Calculated properties

YNb2Si2 in P4/mbm
functional: DFT (r2SCAN)
formation energy: -0.7 eV per atom

Y2Hf5O13 in P1
functional: DFT-PBE
formation energy: -3.5 eV per atom

Ba2ZnUO6 in Fm-3m
functional: r2SCAN+U
formation energy: -3.0 eV per atom

tetragonal KScTa₂O₇ in I-4m2
functional: hybrid DFT (HSE06)
formation energy: -3.0 eV per atom